Simulation summary

Formula; System; Theory; Remark; Result
Ge(OH)3-OSiH3 + H2O (aqueous Ge–O cleavage, SiGe oxide cluster model); associative route in pure H₂O, 6 explicit waters in addition to the reactants; PBE0-D3(BJ)/SMD//B3LYP-D4; "this method missed its lab check; the change with temperature is unreliable"; "log10(k_Eyring/s⁻¹) per bond at 80 °C in pure water 5.0; log10(k_Eyring/s⁻¹) per bond at 160 °C in pure water 4.3"
aqueous H2O2 oxidizing the Si-Si bond of the silicon model cluster SiH3-SiH3; 1 mol/L etchant, direct one-step oxidation, no extra explicit H2O; DLPNO-CCSD(T)/CBS//B3LYP-D4 plus ωB97M-V/SMD solvation; "this method missed its lab check; the change with temperature is unreliable; another saddle is lower in this method"; log10 of the Eyring rate constant per bond (s⁻¹) at 80 °C and 1 M etchant -13.4
Ge–Ge bond breaking in Ge(GeH3)3–GeH3 by neutral HF accompanied by H3O⁺ in aqueous medium, a molecular model of germanium; 3 additional explicit waters, 1 M preassociated etchant, dissociative mechanism; PBE0-D3(BJ)/SMD//B3LYP-D4; "this method missed its lab check; the change with temperature is unreliable; ωB97M-V's barriers for Ge and SiGe are far above those from measured etch rates"; per-bond log10 TST rate (rate in s⁻¹) for 1 M preassociated etchant at T = 80 °C -13.6
aqueous-phase reaction of Si(OH)2F-OH with water that breaks the Si–O bond; associative route in pure H₂O, 3 explicit waters in addition to the reactants; ωB97M-V/C-PCM//B3LYP-D4; "this method missed its lab check; the change with temperature is unreliable"; "log10(k_Eyring/s⁻¹) per bond at 80 °C in pure water 1.4; log10(k_Eyring/s⁻¹) per bond at 160 °C in pure water 1.7"
cleavage of the Al–As bond by HCl in water for the Al(OH)2(H2O)-AsH2 cluster model of AlAs; 3 additional explicit water molecules, 1 M preassociated etchant, direct pathway without adduct formation; PBE0-D3(BJ)/SMD//B3LYP-D4; "this method missed its lab check; the change with temperature is unreliable; the metal has fewer neighbors than in many solids, so may react far more easily than its film; the metal may hold too few waters; ωB97M-V's barriers on metals are below measured ones"; per-bond log10 TST rate (rate in s⁻¹) for 1 M preassociated etchant at T = 80 °C 6.1
Si–N bond rupture upon HF attack on the silicon nitride model compound Si(OH)3-NH2 in aqueous media; 1 M etchant, 2 more waters treated explicitly, associative channel; LC-ωPBE-D3(BJ)/SMD//B3LYP-D4; "this method missed its lab check; the change with temperature is unreliable; ωB97M-V's Si-N barriers are far below those from measured etch rates"; log10 of the Eyring rate constant per bond (s⁻¹) at 80 °C and 1 M etchant 8.2
OH⁻ attack on a NbO(OH)2-ONbO(OH)2 cluster representing Nb2O5 with Nb–O bond rupture in aqueous medium; 3 extra explicit H2O, [etchant] = 1 M, hydrolysis pathway; LC-ωPBE-D3(BJ)/SMD//B3LYP-D4; "this method missed its lab check; the change with temperature is unreliable; rough, as its top isn't a saddle; the metal has fewer neighbors than in many solids, so may react far more easily than its film; the metal may hold too few waters; ωB97M-V's barriers on metals are below measured ones; forms with a further bridge, which can be much lower, were left out"; log10 of the Eyring rate constant per bond (s⁻¹) at 80 °C and 1 M etchant 9.1
HF-promoted hydrolytic cleavage of the B–F bond in the [BF3-F]⁻ anion in water; with 3 extra water molecules treated explicitly, 1 mol L⁻¹ etchant, direct pathway involving no adduct; PBE0-D3(BJ)/SMD//B3LYP-D4; "this method missed its lab check; the change with temperature is unreliable"; log10 of the Eyring rate constant per bond (s⁻¹) at 80 °C and 1 M etchant -10.0
low-k organosilicate cluster model Si(CH3)2O(SiH2O) (ring), Si-O bond of Si(CH3)2-O, aqueous cleavage by HF; 1 M etchant, 3 more waters treated explicitly, associative channel; ωB97M-V/C-PCM//B3LYP-D4; "this method missed its lab check; the change with temperature is unreliable; a structure keeps a stray imaginary mode"; log10 of the Eyring rate constant per bond (s⁻¹) at 80 °C and 1 M etchant 4.2
the aqueous cleavage of the Si-O bond of Si(OSiH3)(OH)2-OSiH3 (a cluster model of SiO2) by F⁻; 6 further explicit waters, etchant at 1 mol/L, associative path; PBE0-D3(BJ)/SMD//B3LYP-D4; "this method missed its lab check; the change with temperature is unreliable"; log10 of the Eyring rate constant per bond (s⁻¹) at 80 °C and 1 M etchant 2.3
the aqueous oxidation of the Si-Si bond of Si(SiH3)F2-SiH3 (a cluster model of silicon) by HO2⁻; 4 further explicit waters, etchant at 1 mol/L, multistep oxidation; PBE0-D3(BJ)/SMD//B3LYP-D4; "this method missed its lab check; the change with temperature is unreliable; a deeper minimum may come first, from which it would be higher"; log10 of the Eyring rate constant per bond (s⁻¹) at 80 °C and 1 M etchant 8.0
the aqueous cleavage of the Ge-Si bond of Ge(OH)2-Si on an edge of a ten-atom cage cut from silicon and capped with H, as on a (100) face, with Si elsewhere (a cluster model of SiGe) by OH⁻; 3 further explicit waters, etchant at 1 mol/L, associative path; r2SCAN-D4/SMD//B3LYP-D4; "this method missed its lab check; the change with temperature is unreliable; ωB97M-V's barriers for Ge and SiGe are far above those from measured etch rates"; log10 of the Eyring rate constant per bond (s⁻¹) at 80 °C and 1 M etchant 3.6
H2PO4⁻ attack on an Al(OH)2(H2O)-OAl(OH)2(H2O) cluster representing Al2O3 with Al–O bond rupture in aqueous medium; 3 added explicit waters, c(etchant) = 1 mol/L, via initial addition of the new group to the metal; LC-ωPBE-D3(BJ)/SMD//B3LYP-D4; "this method missed its lab check; the change with temperature is unreliable; the metal has fewer neighbors than in many solids, so may react far more easily than its film; the metal may hold too few waters; ωB97M-V's barriers on metals are below measured ones; forms with a further bridge, which can be much lower, were left out"; "log10 of the Eyring rate constant per bond (s⁻¹) at 80 °C and 1 M etchant 8.1; log10 of the Eyring rate constant per bond (s⁻¹) at 160 °C and 1 M etchant 9.1"
cleavage of the Hf–O bond of the hafnium silicate cluster model HfF3-OSi(OH)3 by OH⁻ in water; 3 extra explicit H2O, [etchant] = 1 M, hydrolysis pathway; PBE0-D3(BJ)/SMD//B3LYP-D4; "this method missed its lab check; the metal has fewer neighbors than in many solids, so may react far more easily than its film; the metal may hold too few waters; ωB97M-V's barriers on metals are below measured ones; forms with a further bridge, which can be much lower, were left out"; log10 of the Eyring rate constant per bond (s⁻¹) at 25 °C and 1 M etchant 4.8
HF2⁻ attack on a Sn(OH)2F-OSn(OH)3 cluster representing SnO2 with Sn–O bond rupture in aqueous medium; 3 added explicit waters, c(etchant) = 1 mol/L, via initial addition of the new group to the metal; PBE0-D3(BJ)/SMD//B3LYP-D4; "this method missed its lab check; the change with temperature is unreliable; the metal has fewer neighbors than in many solids, so may react far more easily than its film; the metal may hold too few waters; ωB97M-V's barriers on metals are below measured ones; forms with a further bridge, which can be much lower, were left out"; log10 of the Eyring rate constant per bond (s⁻¹) at 80 °C and 1 M etchant 0.3
Ge–O bond cleavage by aqueous F⁻ in Ge(OH)3-OSiH3 (a cluster model of SiGe oxide); 1 M etchant, 4 more waters treated explicitly, associative channel; LC-ωPBE-D3(BJ)/SMD//B3LYP-D4; "this method missed its lab check; the change with temperature is unreliable"; log10 of the Eyring rate constant per bond (s⁻¹) at 80 °C and 1 M etchant 1.9